Calculated properties

formula	theory	result
titanium(0001)/fluorite-structured cadmium fluoride (110) stack	r²SCAN+rVV10	spacing 1.15 Å
rhenium(0001)/silica(0001) (quartz type) stack	r²SCAN+rVV10 with HSE06 band edges	electron barrier 2.91 eV